DFT results

Task: estimate the HSE06 result for Rh₂Ga₂Ge [#164].
Answer: E_form -0.66 eV atom⁻¹